C16H16ClNO2S2 (Pc) by r2SCAN+rVV10 shifted to the HSE06 gap -> refractive index at 589 nm (at 42° from a) 1.79, refractive index at 589 nm (along b) 1.92, refractive index at 589 nm (at 41° from c) 2.11
Ga2AlCrO6 (R3, no. 146) by r2SCAN+U shifted to the HSE06 gap -> refractive index at 589 nm (across c) 1.97, refractive index at 589 nm (along c) 1.95
YbAgO2 (R-3m) by r2SCAN shifted to the HSE06 gap -> refractive index at 589 nm (across c) 2.07, refractive index at 589 nm (along c) 2.00
Pu2H2Br3Cl (P3m1, no. 156) by r2SCAN+rVV10 shifted to the HSE06 gap -> refractive index at 589 nm (across c) 2.09, refractive index at 589 nm (along c) 1.98